GeSiO4(010) slab [No. 31], film 8.7 angstroms in thickness | rev-vdW-DF2 | E_vac − E_VBM 8.60 eV